Calculated properties

SevenNet-l3i5 (machine-learned potential) run on Co3 Ga1 Mg2 (space group R-3m), (0001) biaxial strain, ε = -2% finished: strain energy = 6.636 meV/atom, average of the two in-plane principal stresses (tension taken as positive) = -3.971 GPa
PET-OMat-S (machine-learned potential) run on platinum ditelluride (space group P-3m1), ε = +1% along [11-20], all other strain components zero finished: strain energy = 1.145 meV/atom, applied uniaxial stress (σ > 0 for tension) = 1.379 GPa
PBEsol run on As4 B4 In1 N1 (space group R3m), (10-10) biaxial strain, ε = -1.2% finished: strain energy = 4.191 meV/atom, average of the two in-plane principal stresses (tension taken as positive) = -4.066 GPa
PET-MAD-S 1.6 (machine-learned potential) run on stannite Cu2CdSnS4 (space group I-42m), +3.6% uniaxial strain along [100] finished: strain energy = 2.993 meV/atom, applied uniaxial stress (σ > 0 for tension) = 1.323 GPa